DFT results

compound  space group  functional  result
CaCoRhAs2  I-4m2, no. 119  r²SCAN  largest spin moment within a sphere 1.43 μB
Zr2Ni  C2/m  r²SCAN  elastic constant (C46) 2.9 GPa
Hf3SiC2  P63/mmc, no. 194  r²SCAN  plasma frequency 4.95 eV; rms Fermi velocity 7.28 ×10⁵ m/s; resistivity times mean free path 15.4 ×10⁻¹⁶ Ω m²; lowest plasma frequency 4.70 eV; highest plasma frequency 5.07 eV; resistivity times mean free path along best axis 15.0 ×10⁻¹⁶ Ω m²
Lu3SnC  Pm-3m  r²SCAN  absorption of a small sphere in water (400 to 700 nm) 13 μm²/μm³; absorption of a small sphere in water (700 to 1350 nm) 4.2 μm²/μm³